{"formula": "Fe3Co2Mn", "sg": "P-3m1", "case": "+1% biaxial strain in the (10-10) plane", "xc": "LDA", "calculated band gap [eV]": 0.00}